First-principles data

[r²SCAN] amorphous InGaZnO4, O atom (of a hydroxyl; neighbours Zn at 2.04 Å (which has 4 O), In at 2.10 Å (4 O); H at 0.992 Å; 0.99 Å from the defect) at interstitial H (charge -1; as a hydroxyl; nearest metals Zn at 2.6 Å, Ga at 2.7 Å, In at 2.7 Å, Zn at 2.8 Å and Ga at 2.8 Å) (remark: such values missed their lab check; a learned potential made the glass; metals trap two of the electrons, and in HSE06 such forms are almost never as stable as charge +1): C_Q(¹⁷O) = 6.43 MHz, asymmetry ηQ of the quadrupole coupling tensor = 0.57